Calculated properties

1. calcium zirconium oxide in R-3, rhombohedral: HSE06 formation enthalpy -3.42 eV per atom [measured: CaZrO3 (Pnma): formation enthalpy = -1766.9 kJ/mol (298 K)]